actinium aluminum silicide Ac<sub>2</sub>Al<sub>3</sub>Si (space group #25); r²SCAN; atomic volume: 26.6 Å^3/atom
Sr-In compound Sr<sub>3</sub>In (space group #71); r²SCAN; atomic volume: 43.6 Å^3/atom